Calculated properties

Calculations on Au1 Ba2 P1 (space group R-3m, No. 166) with MACE-MPA-0 (machine-learned potential) yield a lowest optical-branch frequency at the BZ center (negative for an imaginary mode) of 47.37 cm^-1.